Computed values

1. dehydrated a-SiO2 (1.4 free OH nm⁻², strained and exposed Si), reaction SiH4 → SiH3* + H* (opening one of the surface's Si-O bonds), surface cell area 1.45 nm²: r2SCAN+rVV10 (remark: one patch of a glass that a learned potential made; the slab has a lower form) Bader charge on the reacting O atom in the transition state -1.68 e, Bader charge on the reacting H atom in the transition state -0.75 e